Simulation summary

Compound  Symmetry  Case  Method  Remark  Result
ZB gallium arsenide  -  V_As, charge 0, spin 1/2, about Cs symmetry, nucleus: As with 4 Ga at 2.44 to 2.48 Å, 2.48 Å from the atom with the most spin, mean of 2 alike  r2SCAN on HSE06 geometries  this charge is never the stable one; the sign means little, as η is near 1  ⁷⁵As NQCC 22.1 MHz
4H-silicon carbide  -  Nᵢ-As_Si pair, 4H polytype, charge +1, spin 1/2, on the quasi-cubic site of Si, about C1 symmetry, nucleus: As with 4 C at 1.84 to 1.92 Å, part of the defect, 1.84 Å from the atom with the most spin  r2SCAN on HSE06 geometries  -  ⁷⁵As NQCC -41.4 MHz; Voronoi spin population of the atom -0.004 electrons
monoclinic gallium oxide  -  As_O, charge +2, spin 1/2, on the O site with 3 Ga at a mean 1.91 Å, about C1 symmetry, nucleus: As with 1 O at 1.83 Å and 2 Ga at 2.31 to 2.48 Å, part of the defect and with the most spin  r2SCAN on HSE06 geometries  this charge is never the stable one  ⁷⁵As NQCC -329 MHz; Voronoi spin population of the atom 0.540 electrons
wurtzite gallium nitride  -  V_Ga-As_N pair, charge -2, spin 1/2, about Cs symmetry, nucleus: As with 3 Ga at 2.36 to 2.37 Å, part of the defect and with the most spin  PBEsol on HSE06 geometries  -  ⁷⁵As NQCC 142 MHz; Voronoi spin population of the atom 0.288 electrons
wurtzite AlN  P63mc  As on Al's site, charge -3, spin 1/2, about C1 symmetry, nucleus: As with 1 N at 2.01 Å and 2 Al at 2.52 to 2.58 Å, part of the defect and with the most spin  hybrid DFT (HSE06)  this charge is never the stable one  ⁷⁵As NQCC -331 MHz; η 0.79; Voronoi spin population of the atom 0.460 electrons; net s-electron spin within the atom's projector augmented-wave sphere 0.009 electrons; PAW-sphere p spin population of the atom 0.270 electrons; atomic d spin population ρd (PAW sphere) 0.007 electrons
α-quartz SiO2  P3221  As on Si's site next to B on Si's site, charge +1, spin 1/2, about C1 symmetry, nucleus: As with 4 O at 1.66 to 1.68 Å, part of the defect, 3.92 Å from the atom with the most spin  PBEsol on HSE06 geometries  HSE06, which gave the structure, may spread the hole too far  ⁷⁵As NQCC -33.4 MHz; Voronoi spin population of the atom -0.001 electrons
c-silicon  -  Zn_Si-As_Si pair, charge +1, spin 1, about C3v symmetry, nucleus: As with 3 Si at 2.39 Å and 1 Zn at 2.44 Å, part of the defect, 2.44 Å from the atom with the most spin  PBEsol on HSE06 geometries  the ground state is unsure; probably depends on the cell's size  ⁷⁵As NQCC -94.6 MHz; Voronoi spin population of the atom 0.012 electrons